{"formula": "gaseous phosphorus trichloride (PCl3)", "case": "P atom (bonded to 3 Cl), isolated molecule", "xc": "r²SCAN+rVV10", "bond length P-Cl [Å]": 2.06}